Simulation summary

With PET-OMAD-S (machine-learned potential), we obtain for Al2AsIn2Sb3 in #25 (keeping the In2Ga2AsSb3 lattice) a lowest Γ-point phonon frequency excluding acoustic modes (imaginary reported as negative) of 40.45 cm^-1.